Computed values

reaction Ru(CH3)Cp(CO)2(g) + 8 CH3CH(CH3)OH(g) → Ru(s) + 8 CH3C(CH2)OH(g) + 2 CO(g) + 6 CH4(g)
functional: optB88-vdW//rev-vdW-DF2
remark: this method missed its lab check, putting depositions too far uphill
electronic reaction energy: 4.49 eV
reaction free energy with each gas at 1 bar (200 °C): -1.20 eV
reaction free energy with each gas at 1 bar (300 °C): -2.24 eV
reaction free energy with each gas at 1 bar (400 °C): -3.27 eV

M-phase (P21/c) HfO2 (100) film with 6 layers of metal ions and vacuum on both sides, uncapped, biaxial strain: -3%
functional: r2SCAN+rVV10
remark: not checked against measurements
in-plane stress along the cell's 5.03 Å edge (of the equally strained bulk crystal, positive if tensile): -15.30 GPa
in-plane stress perpendicular to the cell's 5.03 Å edge (of the equally strained bulk crystal, positive if tensile): -9.04 GPa
in-plane shear stress magnitude along the cell's 5.03 Å edge (of the equally strained bulk crystal): 0.01 GPa
surface stress along the cell's 5.03 Å edge (positive if tensile): 2.49 N/m
surface stress perpendicular to the cell's 5.03 Å edge (positive if tensile): -0.78 N/m
magnitude of the shear surface stress along the cell's 5.03 Å edge: 0.01 N/m

wurtzite GaN, oxygen substituting for nitrogen next to a missing gallium atom, charge 0, spin 1, about Cs symmetry, nucleus: Ga with 4 N at 1.87 to 1.99 Å, 3.3 Å from the atom with the most spin, mean of 2 alike
functional: HSE
remark: the ground state is unsure; the isotropic part lacks core polarization
isotropic ⁶⁹Ga hyperfine coupling a: -9.15 MHz
axial ⁶⁹Ga hyperfine coupling b (A∥ = a + 2b): -0.23 MHz

β-Ga2O3 (space group C2/m, no. 12), cobalt substituting for gallium, global-minimum configuration found for each charge state
functional: HSE
remark: the spin is unsure; not checked against measurements
lowest principal value of the elastic dipole (positive if it expands the crystal) (charge 0): -5.2 eV
middle principal value of the elastic dipole (positive if it expands the crystal) (charge 0): -4.8 eV
highest principal value of the elastic dipole (positive if it expands the crystal) (charge 0): -4.5 eV

α-cristobalite SiO2(101) with 4.9 single silanols per nm², etch step (*O)3Si(SH) + HCl(g) → (*O)3SiCl + H2S(g) (HCl replacing SH), 1.63 nm² cell
functional: r2SCAN+rVV10
remark: this method missed its lab check on barriers; a higher saddle may lie on the way; a lower path may exist; the saddle covers only a later part of the step; the saddle covers only part of the step
reverse barrier (from the adsorbed products): 1.58 eV

an extra Mg atom in amorphous SiBCN with 8% H, charge 0, mean over cells
functional: r²SCAN
remark: the glass is a bond-switching model; the guest binds to a flaw of the glass in some cells
Bader charge of Mg (at the start of migration): 1.72 e
net spin moment (at the start of migration): 0 μB
distance from Mg to its nearest atom (at the start of migration): 2.05 Å
strain energy of the glass (at the start of migration): 2.34 eV

clean C54-TiSi2(001), surface Ti atom (bonded to 7 Si, and to O of the adsorbate; level with the adsorbate-free surface's top heavy atom) beside reacted O3 (split into 3 × O (on Si and Ti)), surface coverage 0.64 nm⁻²
functional: PBEsol ΔSCF on r2SCAN+rVV10 geometries
remark: its lab check passed, but had no case like this; the thin slab distorts; the surface is metastable, as it has a lower form; other products may be lower
core-level Ti 2p3/2 binding-energy shift (relative to the substrate's own line): 0.85 eV

amorphous oxide with a metal composition of In:Ga:Zn = 1:3:6, O atom (bonded to 1 In and 2 Zn; 3.30 Å from the defect) at an O vacancy (charge 0; the missing O was bonded to 1 In, 2 Ga and 1 Zn; nearest metals Ga at 1.6 Å, Ga at 1.7 Å, Zn at 1.8 Å, In at 2.8 Å and Ga at 3.2 Å)
functional: r²SCAN
remark: such values missed their lab check; a learned potential made the glass; the sign means little, as η is near 1
quadrupole coupling C_Q of ¹⁷O: -3.80 MHz
field-gradient asymmetry η: 0.94

the gas-phase reaction TiBr4 + H2O → TiBr3(OH) + HBr
functional: transition-state theory on CCSD(T)//PBE0-D3(BJ)
remark: not checked against measurements; the barrier from the reactants' complex may be much higher
log10 of the rate per molecule in s⁻¹ under 100 Pa of the co-reactant (200 °C): -2.0
log10 of the rate per molecule in s⁻¹ under 100 Pa of the co-reactant (300 °C): -1.0
log10 of the rate per molecule in s⁻¹ under 100 Pa of the co-reactant (400 °C): -0.3

clean amorphous InGaZnO4 surface, C atom (in C6H16NSi; bonded to H, 2 C and N; one of 2 alike) of reacted SiH3(NiPr2) (split into C6H16NSi (on Ga and O) and H (on Zn)), surface coverage 0.86 nm⁻²
functional: PBEsol ΔSCF on r2SCAN+rVV10 geometries
remark: its lab check passed, but had no case like this; one small patch, and a learned potential made the glass; other products may be lower
core-level C 1s binding energy (from the vacuum level of the adsorbate-free surface, calibrated to one measured line): 292.02 eV

amorphous ternary oxide containing indium and zinc in a mole ratio of 1 to 3, O atom (bonded to 1 In and 2 Zn; 3.81 Å from the defect) at interstitial H (charge -1; as a hydroxyl; nearest metals Zn at 2.3 Å, Zn at 2.5 Å, Zn at 2.6 Å, In at 2.7 Å and Zn at 3.0 Å)
functional: r²SCAN
remark: such values missed their lab check; a learned potential made the glass; it may ionize in a larger cell; metals trap two of the electrons, and in HSE06 such forms are almost never as stable as charge +1
quadrupole coupling C_Q of ¹⁷O: 3.69 MHz
field-gradient asymmetry η: 0.56

surface-bound OH on the (111) facet of nickel, 0.85 nm² of surface per periodic cell
functional: r2SCAN+rVV10//rev-vdW-DF2
remark: not checked against measurements; at best metastable in rev-vdW-DF2; its magnetic state may differ from rev-vdW-DF2's
mean formation energy per adsorbate (14.2 per nm², against H2O(g) and H2(g)): -0.20 eV
mean formation energy per adsorbate (15.3 per nm², against H2O(g) and H2(g)): -0.11 eV

an extra In atom in amorphous SiBCN with 8% H, charge +1, mean over cells
functional: r²SCAN
remark: the glass is a bond-switching model
Bader charge of In (at the transition state of migration): 0.79 e
net spin moment (at the transition state of migration): 0 μB
distance from In to its nearest atom (at the transition state of migration): 2.42 Å
strain energy of the glass (at the transition state of migration): 0.43 eV

polar orthorhombic (Pca21) Hf0.5Zr0.5O2, (111) film, εxx = εyy = 0%, single SQS cell (Hf16Zr16O64)
functional: r2SCAN+rVV10
effective coordination number of Hf: 6.8
mean bond length of Hf: 2.133 Å
effective coordination number of Zr: 6.8
mean bond length of Zr: 2.145 Å
effective coordination number of O: 3.4
mean bond length of O: 2.138 Å

WOI3 on Si-terminated tetragonal WSi2(112)
functional: rev-vdW-DF2
remark: the surface itself rearranges; some starts fell apart, so it may be short-lived
shortest bond from adsorbate W to surface Si: 2.53 Å
shortest bond from adsorbate W to surface W: 3.13 Å
shortest bond from adsorbate I to surface Si: 2.67 Å
shortest bond from adsorbate O to surface Si: 1.67 Å
shortest bond from adsorbate O to surface W: 2.20 Å
longest W-I bond length within the adsorbate: 3.00 Å

the reaction AlCl3F* → AlCl3* + F* on Al/Ir-terminated IrAl(110)
functional: optB88-vdW//rev-vdW-DF2
remark: this method puts whole depositions too far uphill
reaction energy (each species adsorbed separately): 0.28 eV